{"formula": "rutile SnO2", "sg": "P4_2/mnm, No. 136", "case": "Zn–Sb defect pair (ZnSn–SbSn), charge 0, spin 1/2, about Cs symmetry, nucleus: Sb with 6 O at 1.94 to 2.03 Å, part of the defect, 4.99 Å from the atom with the most spin", "xc": "HSE", "remark": "the isotropic part lacks core polarization", "¹²¹Sb principal hyperfine coupling constant of smallest magnitude [MHz]": 0.15, "principal component of the ¹²¹Sb hyperfine A tensor with the middle absolute value [MHz]": 0.20, "¹²¹Sb A-tensor eigenvalue with the largest absolute value [MHz]": 0.63}